{"compound": "RuO2 (110), bare", "system": "tetrakis(dimethylamido)hafnium adsorbed, cell footprint 1.18 nm²", "method": "RPBE//r2SCAN+rVV10", "remark": "not checked against measurements; its electronic state is in doubt; r2SCAN+rVV10's magnetism here may be an artefact", "adsorption energy for molecular (undissociated) adsorption, negative if favorable [eV]": -0.24}
{"compound": "NH2/NH-terminated amorphous Si3N4 (4.3 NH2/nm², 4.3 NH/nm²)", "system": "reaction [C9H21NO3Si]H* + Hf(NMe2)4 → [C9H21NO3Si]Hf(NMe2)3* + HNMe2 (Hf(NMe2)4 = tetrakis(dimethylamido)hafnium) at a full inhibitor layer of (3-aminopropyl)triethoxysilane (bound by APTES → SiC9H22NO3* + H*; 1.7 per nm²), cell footprint 1.16 nm², gas pressure set to 10 Pa", "method": "transition-state theory on rev-vdW-DF2//r2SCAN+rVV10", "remark": "not checked against measurements; an unconfirmed saddle; its edge-sharing tetrahedra may be unusually reactive; one patch of a glass that a learned potential made; the reference layer relaxed to a lower form; the slab has a lower form; with estimated vibrations", "Arrhenius activation energy for reaction from the adsorbed state (250 °C) [eV]": 0.93, "log10 of the rate constant from the adsorbed state in s⁻¹ at 250 °C": 4.1, "log10 of the reverse rate constant in s⁻¹ at 250 °C": 10.0, "lg of the reactive collision probability at the surface at 250 °C": -13.5}
{"compound": "clean (110) facet of W", "system": "reaction [C5H7O2]* + Mo(C6H6)2 → [C5H7O2]Mo(C6H6)* + C6H6 at a full inhibitor layer of acetylacetone (enol) (bound by Hacac → C5H7O2* + ½ H2; 2.7 per nm²), cell footprint 1.48 nm², gas pressure set to 10 Pa", "method": "transition-state theory on r2SCAN+rVV10", "remark": "not checked against measurements; a structure isn't fully relaxed; from a constrained structure, not a true saddle; with estimated vibrations", "lg of the reactive collision probability at the surface at 250 °C": -18.0}
{"compound": "Cu(111) (clean) vs. a-Si3N4 (4.3 F per nm², 4.3 NH per nm²)", "system": "initial uptake of tetrakis(tert-butoxo)hafnium with no inhibitor, precursor pressure of 10 Pa", "method": "transition-state theory on optB88-vdW//r2SCAN+rVV10 (no better than guessing on published processes)", "remark": "r2SCAN+rVV10 missed its lab check on sticking probabilities; first steps on ideal surfaces, not a film's selectivity; one patch of a glass that a learned potential made; the slab has a lower form; this approach missed its lab check on selectivity", "base-10 logarithm of the ratio of the uptake rate on Cu(111) to that on fluorinated Si3N4 at 150 °C": -0.4}
{"compound": "clean distorted cubic-phase TaN(100)", "system": "reaction [C6H5N]H* + MoO2Cl2 → [C6H5N]MoO2Cl* + HCl at a full inhibitor layer of aniline (bound by aniline → C6H6N* + ½ H2; 3.9 per nm²), cell footprint 1.54 nm², gas pressure set to 10 Pa", "method": "transition-state theory on optB88-vdW//r2SCAN+rVV10", "remark": "not checked against measurements; from a constrained structure, not a true saddle; its electronic state is in doubt; the adsorbed precursor is ionized, so this holds only at about one per cell; the ideal slab's distortion is peculiar to this cell; with estimated vibrations", "log₁₀ of the net reaction rate per surface site (s⁻¹) at 250 °C, side reactions ignored": -16.8, "log₁₀ of the net reaction rate per surface site (s⁻¹) at 400 °C, side reactions ignored": -13.4, "log₁₀ of the net reaction rate per surface site (s⁻¹) at 550 °C, side reactions ignored": -11.5}
{"compound": "amorphous HfO2 with 6.7 OH per 100 Å² of surface", "system": "HfCl4 adsorbed on a full inhibitor layer of 1,2,4-triazole (bound by triazole + OH* → C2H2N3* + H2O; 4.2 per nm²), cell footprint 1.19 nm²", "method": "HSE06-D3(BJ)//r2SCAN+rVV10", "remark": "not checked against measurements; one patch of a glass that a learned potential made", "adsorption energy for molecular (undissociated) adsorption, negative if favorable [eV]": -1.52}
{"compound": "amorphous SiO2 with 4.1 OH per 100 Å² of surface", "system": "reaction Ru(tmm)(CO)3 → Ru(tmm)(CO)2* + CO (Ru(tmm)(CO)3 = tricarbonyl(trimethylenemethane)ruthenium) at a full inhibitor layer of (dimethylamino)dimethyl(octyl)silane (bound by SiMe2(nOct)(NMe2) + H* → SiC10H23* + C2H7N; 2.8 per nm²), less one molecule per cell,, cell footprint 1.45 nm², gas pressure set to 10 Pa", "method": "transition-state theory on ωB97M-V//r2SCAN+rVV10", "remark": "not checked against measurements; an unconfirmed saddle; one patch of a glass that a learned potential made; the reference layer relaxed to a lower form; the separated products may be too high; the slab has a lower form; with estimated vibrations", "log₁₀ of the net reaction rate per surface site (s⁻¹) at 150 °C, side reactions ignored": -13.8, "log₁₀ of the net reaction rate per surface site (s⁻¹) at 250 °C, side reactions ignored": -11.5, "log₁₀ of the net reaction rate per surface site (s⁻¹) at 350 °C, side reactions ignored": -9.9}
{"compound": "TiN (100), bare", "system": "reaction [C6H6N]* + InMe3 → Me* + [C6H6N]InMe2 (InMe3 = trimethylindium) at a full inhibitor layer of aniline (bound by aniline → C6H6N* + ½ H2; 4.5 per nm²), cell footprint 1.78 nm²", "method": "optB88-vdW//r2SCAN+rVV10", "remark": "not checked against measurements", "reaction energy from the separated reactants to the separated products [eV]": 1.97}
{"compound": "bare Ru(0001)", "system": "reaction SiC2H5Cl2* → SiCH3Cl* + CH2* + Cl* at a full inhibitor layer of dichlorodimethylsilane (bound by SiMe2Cl2 → SiC2H5Cl2* + ½ H2; 2.5 per nm²), 1.57 nm² cell", "method": "transition-state theory on optB88-vdW//r2SCAN+rVV10", "remark": "r2SCAN+rVV10 missed its lab check on layers' densities and losses; for a layer that isn't crowded; no saddle was found; some of the layer's molecules broke further as it was packed; with estimated vibrations", "log10 of the site-normalized forward reaction rate in s⁻¹ at 250 °C, treating the reaction as irreversible": 13.0}
{"compound": "amorphous MoO3 with 4.1 × 10¹⁴ OH/cm² (model of Mo native oxide)", "system": "reaction O-H* + Mo(C6H6)2 → O-Mo(C6H6)(C6H6·H)*, cell footprint 1.46 nm², gas pressure set to 10 Pa", "method": "transition-state theory on optB88-vdW//r2SCAN+rVV10", "remark": "r2SCAN+rVV10 missed its lab check on sticking probabilities; a higher saddle may lie on the way; a lower path may exist; a structure isn't fully relaxed; an unconfirmed saddle; an upper limit; one patch of a glass that a learned potential made; the product can fall back, so it assumes a further step that takes 1 s; with estimated vibrations", "log₁₀ of the net reaction rate per surface site (s⁻¹) at 150 °C, side reactions ignored": -2.3, "log₁₀ of the net reaction rate per surface site (s⁻¹) at 250 °C, side reactions ignored": -1.7, "log₁₀ of the net reaction rate per surface site (s⁻¹) at 350 °C, side reactions ignored": -1.3, "log₁₀ of the net reaction rate per surface site (s⁻¹) at 450 °C, side reactions ignored": -0.9}
{"compound": "clean (0001) facet of Co", "system": "reaction CCTBA → Co2(CO)5(C6H10)* + CO* (CCTBA = dicobalt hexacarbonyl tert-butylacetylene), cell footprint 1.47 nm²", "method": "optB88-vdW//r2SCAN+rVV10", "remark": "r2SCAN+rVV10 missed its lab check on barriers; from a constrained structure, not a true saddle", "E_TS − E_IS, with the adsorbed state as initial state (IS) [eV]": 0.29, "apparent activation energy relative to the separated reactants [eV]": -3.72}
{"compound": "bare C54-TiSi2(001)", "system": "reaction [C4H9S]* + Hf(NMe2)4 → NMe2* + [C4H9S]Hf(NMe2)3 (Hf(NMe2)4 = tetrakis(dimethylamido)hafnium) at a full inhibitor layer of butanethiol (bound by BuSH → C4H9S* + H*; 5.1 per nm²), less one molecule per cell,, 1.57 nm² cell, gas at 10 Pa", "method": "transition-state theory on r2SCAN+rVV10", "remark": "not checked against measurements; from a constrained structure, not a true saddle; the slab has a lower form; the true top may be higher; with estimated vibrations", "log10 of the rate constant from the adsorbed state in s⁻¹ at 250 °C": -12.0, "lg of the reactive collision probability at the surface at 250 °C": -24.5}
{"compound": "adsorbate-free (111) surface of CoSi2 whose outermost trilayer is Si-Co-Si", "system": "reaction Hf(NMe2)4 → Hf(NMe2)3* + NMe2* (Hf(NMe2)4 = tetrakis(dimethylamido)hafnium) at a full inhibitor layer of butanethiol (bound by BuSH → C4H9S* + H*; 3.6 per nm²), less one molecule per cell,, cell footprint 1.10 nm², gas pressure set to 10 Pa", "method": "transition-state theory on optB88-vdW//r2SCAN+rVV10", "remark": "not checked against measurements; an unconfirmed saddle; the product can fall back, so it assumes a further step that takes 1 s; with estimated vibrations", "log₁₀ of the net reaction rate per surface site (s⁻¹) at 150 °C, side reactions ignored": -26.2, "log₁₀ of the net reaction rate per surface site (s⁻¹) at 250 °C, side reactions ignored": -24.9, "log₁₀ of the net reaction rate per surface site (s⁻¹) at 350 °C, side reactions ignored": -24.3}
{"compound": "Cu(100), with half a layer of Cl in fourfold hollows (c(2×2))", "system": "reaction Mo(CO)6 → Mo(CO)5* + CO* (and then CO leaves to the gas), 1.01 nm² cell", "method": "r2SCAN+rVV10", "remark": "this method missed its lab check on barriers", "E_TS − E_IS, with the adsorbed state as initial state (IS) [eV]": 1.46, "apparent activation energy relative to the separated reactants [eV]": 1.05}
{"compound": "bare Pt(111)", "system": "HfCl4 adsorbed on a full inhibitor layer of trimethoxy(propyl)silane (bound by Si(nPr)(OMe)3 → SiC6H15O3* + ½ H2; 1.8 per nm²), 1.67 nm² cell, gas at 10 Pa", "method": "transition-state theory on optB88-vdW//r2SCAN+rVV10", "remark": "not checked against measurements; with estimated vibrations", "log10 of the equilibrium fractional coverage by the intact molecule at 250 °C, ignoring reactions": -0.6}
{"compound": "H-passivated 4H-SiC(0001) with one H atom per top-layer Si", "system": "reaction Si-H* + Hf(OtBu)4 → Si-OtBu* + HfH(OtBu)3 (Hf(OtBu)4 = tetrakis(tert-butoxo)hafnium), cell footprint 1.56 nm², gas pressure set to 10 Pa", "method": "transition-state theory on r2SCAN+rVV10", "remark": "this method missed its lab check on sticking probabilities; a lower path may exist; on the hexagonally stacked one of this polytype's two terraces; with estimated vibrations", "log10(ν / s⁻¹) of the reaction out of the adsorbed state at 250 °C": 8.7, "log10 of the rate constant from the adsorbed state in s⁻¹ at 250 °C": -19.7}
{"compound": "amorphous Al2O3 with 7.2 OH per nm²", "system": "reaction O-[C6H12BO2]* + MoCl5 → O-MoCl4* + [C6H12BO2]Cl at a full inhibitor layer of pinacolborane (bound by HBpin + H* → BC6H12O2* + H2; 2.7 per nm²), less one molecule per cell,, 1.11 nm² cell, gas at 10 Pa", "method": "transition-state theory on optB88-vdW//r2SCAN+rVV10", "remark": "not checked against measurements; an unconfirmed saddle; one patch of a glass that a learned potential made; the slab has a lower form; with estimated vibrations", "Arrhenius activation energy for reaction from the adsorbed state (400 °C) [eV]": 1.05, "log10 of the rate constant from the adsorbed state in s⁻¹ at 400 °C": 6.1, "log10 of the reverse rate constant in s⁻¹ at 400 °C": 10.2, "lg of the reactive collision probability at the surface at 400 °C": -2.8}
{"compound": "dimerized (100) face of Si0.5Ge0.5 (2×1 reconstruction, every dimer atom singly Cl-terminated)", "system": "Si3H8 adsorbed, cell footprint 1.22 nm²", "method": "transition-state theory on ωB97M-V//r2SCAN+rVV10", "remark": "not checked against measurements; one random arrangement of the alloy", "150 °C rate constant for desorption as the intact molecule, as log10(k/s⁻¹)": 12.9}
{"compound": "amorphous WO3 with an OH density of 4.1 nm⁻², as a model of native W oxide", "system": "reaction C6H11* + H2 → C6H12 + H* at a full inhibitor layer of 3-hexyne (bound by hexyne + H* → C6H11*; 2.7 per nm²), cell footprint 1.46 nm², gas pressure set to 10 Pa", "method": "transition-state theory on r2SCAN+rVV10", "remark": "this method missed its lab check on layers' densities and losses; an approximate top, which may be no true saddle; one patch of a glass that a learned potential made; with estimated vibrations", "log10(ν / s⁻¹) of the reaction out of the adsorbed state at 250 °C": 12.1, "log10 of the rate constant from the adsorbed state in s⁻¹ at 250 °C": -13.8}
{"compound": "clean (110) facet of Mo", "system": "MoF6 adsorbed on a full inhibitor layer of butylphosphonic acid (bound by BuPO3H2 → PC4H10O3* + ½ H2; 5.9 per nm²), less one molecule per cell,, cell footprint 1.54 nm²", "method": "optB88-vdW//r2SCAN+rVV10", "remark": "not checked against measurements; the adsorbed precursor is ionized, so this holds only at about one per cell; the reference layer relaxed to a lower form", "adsorption energy for molecular (undissociated) adsorption, negative if favorable [eV]": -2.00}
{"compound": "amorphous TiO2 with 4.1 OH per nm², carrying the product of O-H* + MoCp2H2 → O-MoH(C5H5)2* + H2", "system": "reaction MoH(C5H5)2* + H2 → MoH2(C5H5)2* + H* (with that H on an atom that held the fragment, and then MoC10H12 leaves to the gas), 1.46 nm² cell", "method": "r2SCAN+rVV10", "remark": "not checked against measurements; an approximate top, which may be no true saddle; one patch of a glass that a learned potential made", "E_TS − E_IS, with the adsorbed state as initial state (IS) [eV]": 0.65, "apparent activation energy relative to the separated reactants [eV]": 0.56}
{"compound": "H-passivated Ge(100)-2×1 with each dimer atom bonded to one H", "system": "aniline adsorbed, cell footprint 1.28 nm²", "method": "r2SCAN+rVV10", "d_min(C_molecule–H_surface) [angstrom]": 2.61}
{"compound": "bare W-terminated WC(0001)", "system": "reaction Mo(CO)6 → Mo(CO)5* + CO*, cell footprint 0.88 nm²", "method": "r2SCAN+rVV10", "remark": "not checked against measurements", "annealed-surface reaction energy, separated reactants to adsorbed products [eV]": -5.90}
{"compound": "Cl-passivated Si(100)-2×1 with each dimer atom bonded to one Cl", "system": "reaction Cl* + MoOCl4 → MoOCl5* (bound by one of its O in the place of that Cl), cell footprint 1.18 nm², gas pressure set to 10 Pa", "method": "transition-state theory on HSE06-D3(BJ)//r2SCAN+rVV10", "remark": "r2SCAN+rVV10 missed its lab check on sticking probabilities; the product can fall back, so it assumes a further step that takes 1 s; with estimated vibrations", "log₁₀ of the net reaction rate per surface site (s⁻¹) at 150 °C, side reactions ignored": -14.7, "log₁₀ of the net reaction rate per surface site (s⁻¹) at 250 °C, side reactions ignored": -14.3, "log₁₀ of the net reaction rate per surface site (s⁻¹) at 350 °C, side reactions ignored": -14.0, "log₁₀ of the net reaction rate per surface site (s⁻¹) at 450 °C, side reactions ignored": -13.8}